Task: estimate the PET-MAD-S 1.6 (machine-learned potential) result for trigonal Mg3Zn3S5Se (P3m1, trigonal) (under uniaxial strain of -0.75% in the [11-20] direction).
Answer: strain energy per atom 0.263 meV per atom and uniaxial stress (+ tensile, − compressive) -0.535 GPa

Q: What does LDA give for InBr (Cmcm) (-1% uniaxial strain along [100])?
A: The strain energy per atom is 0.201 meV per atom and the uniaxial stress (+ tensile, − compressive) is -0.161 GPa.